At the hybrid DFT (HSE06) level, an atomically thin sheet of BiSbSTe<sub>2</sub> [R3m, #160] (1 layer) shows a calculated band gap of 1.25 eV.
At the r2SCAN+rVV10 level, a (11-20) slab of MgCdS<sub>2</sub> [P3m1, #156] (8.1 Å film) shows a calculated band gap of 2.98 eV.
According to DFT (LDA), CdSbS<sub>2</sub>Cl [Pnma, #62] has a calculated band gap of 1.58 eV.
According to B3LYP, trigonal Ge1 O8 Sn1 Ti2 [P3, No. 143] has a calculated band gap of 5.62 eV.
At the HSE06@PBE level, a (0001) slab of alpha-quartz-type beryllium fluoride (5.2 Å film) shows a calculated band gap of 9.54 eV.
According to HSE06@PBE, a slab model of the (110) surface of aluminum antimonide (about 9 Å thick) has a calculated band gap of 1.38 eV.
According to DFT (PBEsol), a (11-20) slab of Zr<sub>2</sub>Co<sub>2</sub>PSb [R3m, #160] (4.2 Å film) (remark: doubtful: the gap is so narrow that the bands may be crossed or inverted) has a calculated band gap of 0.13 eV.
According to DFT (PBEsol), an atomically thin sheet of tin disulfide has a calculated band gap of 1.53 eV.
According to DFT (LDA), a slab model of the (110) surface of MgCd (about 8 Å thick, with Pb for the outermost Cd) has a calculated band gap of 0.00 eV.
At the PBE0@PBE level, an atomically thin sheet of MoW<sub>3</sub>S<sub>4</sub>Te<sub>4</sub> shows a calculated band gap of 2.29 eV.
According to hybrid DFT (HSE06), the (11-20) surface of In2AlNP2 [P3m1] (7.7 Å film) has a calculated band gap of 1.63 eV.
At the HSE06@PBE level, an atomically thin sheet of Sn<sub>2</sub>BiNbO<sub>6</sub> [R3, #146] (1 layer) shows a calculated band gap of 3.93 eV.
According to DFT (PBEsol), a (11-20) slab of SiSn [P6<sub>3</sub>mc, #186] (8.5 Å film, hydrogen-capped) has a calculated band gap of 1.47 eV.
According to HSE06@PBE, In2Ga4P2Sb3As [P1] has a calculated band gap of 0.69 eV.
According to hybrid DFT (HSE06), Si<sub>4</sub>C<sub>2</sub>SnGe [Pm, #6] has a calculated band gap of 0.80 eV.
According to HSE06@PBE, a (001) slab of rock-salt lithium chloride [Fm-3m, #225] (10.2 Å film) has a calculated band gap of 7.10 eV. When bulk LiCl (NaCl structure, Fm-3m) is measured, the band gap is 9.5 eV (approximate value).